Within DFT-PBE, a 2D form of CdSnS2 (remark: doubtful) is found to have an electron affinity (EA) of 3.88 eV.
A 2D form of MoS2 (+3% uniaxial strain along a shortest lattice vector) was studied in revPBE, where its electron affinity (EA) equals 4.43 eV.
Within DFT (LDA), a sheet of GeBiScTe4 (remark: doubtful) is found to have an electron affinity (EA) of 4.96 eV.
Within MS2, a 2D form of GaInSe2 (remark: doubtful) is found to have an electron affinity (EA) of 4.28 eV.
Within DFT-r2SCAN, a 2D form of GaBi3Se3Te3 (remark: doubtful) is found to have an electron affinity (EA) of 5.02 eV.
A 2D form of CaCl2 (+1.5% uniaxial strain in its plane, at right angles to a shortest lattice vector) was studied in DFT (LDA), where its electron affinity (EA) equals 2.66 eV.
A sheet of GaP was studied in DFT-r2SCAN, where its electron affinity (EA) equals 3.75 eV.
Within rSCAN, a 2D form of WMoS4 is found to have an electron affinity (EA) of 4.17 eV.